First-principles data

compound; space group; functional; remark; energy of mixing from CaMg2Au3 and BaMg2Au3 in the P4/mmm structure [meV/atom]
Au6Mg4CaBa; I4/mmm; TPSS; doubtful: it includes the strain energy of another functional's geometry; 26.86